PbCdTe2 [R-3m]
functional: PET-OMAD-S (machine-learned potential)
C44: 24.19 GPa

MgZn2Te3 [P3m1]
functional: r2SCAN+rVV10
volume per atom: 29.8 Å³/atom

LuOF [R-3m]
functional: PBEsol+D3(BJ)
E_form: -4.02 eV per atom

Ba2S3 [I41md], (110) slab, 8.3 Å film
functional: HSE06
calculated lowest direct bandgap: 3.168 eV